Simulation summary

ATO-framework SiO2 at T = 315 K and P = 4 bar, binary CF4/N2, feed y_CF4 = 10%, p_des = 0.02 bar; r2SCAN-D4; working capacity: 0.539 mmol/g